First-principles data

BaHSCl (P63mc)
functional: DD-r²SCANH
calculated minimum vertical band gap: 6.371 eV